Computed values

r2SCAN+rVV10 gives S/Cu(110) with 2.8 S atoms nm⁻² adsorbed on the originally clean surface (0.72 nm² cell) a mean Bader charge before the modification (surface Cu bonded to 1 S of the added atoms) of -0.01 e, a mean Bader charge after the modification (surface Cu bonded to 1 S of the added atoms) of 0.15 e, a mean length of the intact back bonds to Cu before the modification (surface Cu bonded to 1 S of the added atoms) of 2.484 Å and a mean length of the intact back bonds to Cu after the modification (surface Cu bonded to 1 S of the added atoms) of 2.508 Å.
r2SCAN+rVV10 predicts that anatase TiO2(101) with 2.6 HF per nm² adsorbed on the clean surface (1.16 nm² cell) has a mean Bader charge before the modification (surface O bonded to 1 H of the added atoms) of -1.04 e, a mean Bader charge after the modification (surface O bonded to 1 H of the added atoms) of -1.22 e, a mean length of the intact back bonds to Ti before the modification (surface O bonded to 1 H of the added atoms) of 1.829 Å and a mean length of the intact back bonds to Ti after the modification (surface O bonded to 1 H of the added atoms) of 1.994 Å.